RPBE//rev-vdW-DF2 run on reaction Ru(cyclo[CH2CHCHCHCHCH])* → Ru* + cyclo[CH2CHCHCHCHCH]* on Ru(0001) precovered with 9.8 O per nm², periodic surface cell of 1.02 square nanometres (remark: the layer rearranges into a higher form than its reference, and a lower one may exist; an adsorbed state may be short-lived; the barrier may be too high, as the path starts above the reactants' lowest state; DFT didn't follow the whole path) finished: reverse activation energy relative to the separately adsorbed products = 1.73 eV
RPBE//rev-vdW-DF2 run on surface reaction CO2_ads → CO_ads + O_ads on Rh(111) with 6.0 × 10¹⁴ cm⁻² of preadsorbed O, periodic surface cell of 1.01 square nanometres (remark: the barrier may be too high, as the path starts above the reactants' lowest state) finished: reverse activation energy relative to the separately adsorbed products = 1.42 eV, E_a,app (from the gas-phase reactant) = 1.94 eV, coverage-induced shift of the transition-state energy from its clean-surface value, both relative to the gas phase = 0.86 eV
RPBE//rev-vdW-DF2 run on C2H2* → 2 CH* on B-precovered Ir(111) (23.3 B/nm²), periodic surface cell of 1.03 square nanometres (remark: the surface itself rearranges; the layer rearranges into a lower form than its reference; the saddle has no imaginary mode on a rigid slab; the layer rearranges into a higher form than its reference, and a lower one may exist; the search may have missed a lower arrangement of the layer) finished: reverse activation energy relative to the separately adsorbed products = 2.36 eV
RPBE//rev-vdW-DF2 run on bond scission in CHC* to give CH* and a carbon adatom on Mo(110) with a pre-existing oxygen adlayer of 6.2 atoms per nm², periodic surface cell of 1.12 square nanometres (remark: the layer rearranges into a higher form than its reference, and a lower one may exist) finished: reverse activation energy relative to the separately adsorbed products = 1.60 eV